First-principles data

Cd2KO3Rb (R-3m, No. 166); PBE (remark: without LO-TO splitting); maximum zone-center phonon frequency (no LO-TO splitting): 657 1/cm
MgReS6Sr2 (Fm-3m, No. 225), initially in the Fm-3m phase; PBE; formation energy per atom: -1.0 eV per atom